First-principles data

According to transition-state theory on rev-vdW-DF2//r2SCAN+rVV10, the reaction tBuCOOH → O2CtBu* + H* (by O-H scission; tBuCOOH = pivalic acid) on a-Al2O3 (7.2 OH/nm²) (at a gas pressure of 10 Pa, in a 1.11 nm² simulation cell) (remark: this method missed its lab check on sticking probabilities; includes a surface proton's move; one patch of a glass that a learned potential made; the product can fall back, so it assumes a further step that takes 1 s; the slab has a lower form; with estimated vibrations) has a log10 of the site-normalized net reaction rate in s⁻¹ at 150 °C, with competing channels neglected of 0.3, a log10 of the site-normalized net reaction rate in s⁻¹ at 250 °C, with competing channels neglected of -0.7, a log10 of the site-normalized net reaction rate in s⁻¹ at 350 °C, with competing channels neglected of -2.7 and a log10 of the site-normalized net reaction rate in s⁻¹ at 450 °C, with competing channels neglected of -4.2.
According to transition-state theory on r2SCAN+rVV10, the reaction [C5H13O2Si]* + Ru(chd)(CO)3 → [C5H13O2Si]Ru(chd)(CO)2* + CO (Ru(chd)(CO)3 = tricarbonyl(1,3-cyclohexadiene)ruthenium) at a full inhibitor layer of trimethoxy(propyl)silane (bound by Si(nPr)(OMe)3 + H* → SiC5H13O2* + CH4O; 2.8 per nm²), less one molecule per cell, on a-SiO2 (4.1 OH/nm²) (at a gas pressure of 10 Pa, in a 1.45 nm² simulation cell) (remark: not checked against measurements; an unconfirmed saddle; one patch of a glass that a learned potential made; the separated products may be too high; the slab has a lower form; with estimated vibrations) has a log10 of the site-normalized net reaction rate in s⁻¹ at 150 °C, with competing channels neglected of -16.1, a log10 of the site-normalized net reaction rate in s⁻¹ at 250 °C, with competing channels neglected of -13.4 and a log10 of the site-normalized net reaction rate in s⁻¹ at 350 °C, with competing channels neglected of -11.5.
At the transition-state theory on r2SCAN+rVV10 level, the reaction Ru(dmpd)2 → C14H21Ru* + H* (by C-H scission; Ru(dmpd)2 = bis(2,4-dimethylpentadienyl)ruthenium) at a full inhibitor layer of acetylacetone (enol) (bound by Hacac → C5H7O2* + ½ H2; 2.5 per nm²) on clean Ru(0001) (at a gas pressure of 10 Pa, in a 1.57 nm² simulation cell) (remark: not checked against measurements; an unconfirmed saddle; assumes that the H is carried off; the inhibitors move aside, over an unknown barrier; with estimated vibrations) shows a log10 of the site-normalized net reaction rate in s⁻¹ at 150 °C, with competing channels neglected of -6.4, a log10 of the site-normalized net reaction rate in s⁻¹ at 250 °C, with competing channels neglected of -5.7 and a log10 of the site-normalized net reaction rate in s⁻¹ at 350 °C, with competing channels neglected of -5.2.
According to transition-state theory on rev-vdW-DF2//r2SCAN+rVV10, the reaction Hf(MeCp)2Me(OMe) → Hf(MeCp)2(OMe)* + Me* (Hf(MeCp)2Me(OMe) = methoxo(methyl)bis(methylcyclopentadienyl)hafnium) at a full inhibitor layer of trimethoxy(propyl)silane (bound by Si(nPr)(OMe)3 → SiC5H13O2* + CH2O* + ½ H2; 2.0 per nm²) on bare W(110) (1.48 nm² cell, gas at 10 Pa) (remark: not checked against measurements; a product has no bond to the surface, and might desorb; an unconfirmed saddle; the inhibitors move aside, over an unknown barrier; the product can fall back, so it assumes a further step that takes 1 s; with estimated vibrations) has a log10 of the site-normalized net reaction rate in s⁻¹ at 150 °C, with competing channels neglected of -16.9, a log10 of the site-normalized net reaction rate in s⁻¹ at 250 °C, with competing channels neglected of -15.0 and a log10 of the site-normalized net reaction rate in s⁻¹ at 350 °C, with competing channels neglected of -15.2.
At the transition-state theory on optB88-vdW//r2SCAN+rVV10 level, the reaction O-H* + Hf(NEtMe)4 → O-Hf(NEtMe)3* + HNEtMe (Hf(NEtMe)4 = tetrakis(ethylmethylamido)hafnium) at a full inhibitor layer of acetic acid (bound by AcOH + OH* → C2H3O2* + H2O; 6.7 per nm²), less one molecule per cell, on a-HfO2 (6.7 OH/nm²) (at a gas pressure of 10 Pa, in a 1.19 nm² simulation cell) (remark: not checked against measurements; a surface atom is drawn up, over an unknown barrier; crowded by its periodic images; from a constrained structure, not a true saddle; one patch of a glass that a learned potential made; the separated products may be too high; the true top may be higher; with estimated vibrations) shows a log10 of the site-normalized net reaction rate in s⁻¹ at 150 °C, with competing channels neglected of -4.3, a log10 of the site-normalized net reaction rate in s⁻¹ at 250 °C, with competing channels neglected of -4.8 and a log10 of the site-normalized net reaction rate in s⁻¹ at 350 °C, with competing channels neglected of -5.2.
According to transition-state theory on optB88-vdW//r2SCAN+rVV10, the reaction HfCp(NMe2)3 → Hf(C5H5)(NMe2)2* + NMe2* (HfCp(NMe2)3 = (cyclopentadienyl)tris(dimethylamido)hafnium) at a full inhibitor layer of 3-hexyne (bound by hexyne → C6H9* + ½ H2; 2.7 per nm²) on clean Cu(111) (at a gas pressure of 10 Pa, in a 1.48 nm² simulation cell) (remark: not checked against measurements; from a constrained structure, not a true saddle; the final products' energy is unknown; with estimated vibrations) has a log10 of the site-normalized net reaction rate in s⁻¹ at 150 °C, with competing channels neglected of -27.6, a log10 of the site-normalized net reaction rate in s⁻¹ at 250 °C, with competing channels neglected of -23.4 and a log10 of the site-normalized net reaction rate in s⁻¹ at 350 °C, with competing channels neglected of -20.5.
According to transition-state theory on r2SCAN+rVV10, the reaction N-H* + MoO2Cl2 → N-MoO2Cl* + HCl at a full inhibitor layer of pinacolborane (bound by HBpin + H* → BC6H12O2* + H2; 1.7 per nm²), less one molecule per cell, on amorphous Si3N4 with 4.3 NH2 and 4.3 NH per nm² (1.16 nm² cell, gas at 10 Pa) (remark: not checked against measurements; its edge-sharing tetrahedra may be unusually reactive; one patch of a glass that a learned potential made; the slab has a lower form; with estimated vibrations) has a log10 of the site-normalized net reaction rate in s⁻¹ at 250 °C, with competing channels neglected of 0.5, a log10 of the site-normalized net reaction rate in s⁻¹ at 400 °C, with competing channels neglected of 1.2 and a log10 of the site-normalized net reaction rate in s⁻¹ at 550 °C, with competing channels neglected of 1.0.
At the transition-state theory on optB88-vdW//r2SCAN+rVV10 level, the reaction [C4H9O3P]H* + MoF6 → [C4H9O3P]MoF5* + HF at a full inhibitor layer of butylphosphonic acid (bound by BuPO3H2 → PC4H10O3* + ½ H2; 5.6 per nm²), less one molecule per cell, on bare TiN(100) surface (at a gas pressure of 10 Pa, in a 1.78 nm² simulation cell) (remark: not checked against measurements; from a constrained structure, not a true saddle; other bonds change too; the adsorbed precursor is ionized, so this holds only at about one per cell; the top may be a constrained point on the way into the layer; with estimated vibrations) shows a log10 of the site-normalized net reaction rate in s⁻¹ at 250 °C, with competing channels neglected of 4.2, a log10 of the site-normalized net reaction rate in s⁻¹ at 400 °C, with competing channels neglected of 4.1 and a log10 of the site-normalized net reaction rate in s⁻¹ at 550 °C, with competing channels neglected of 4.1.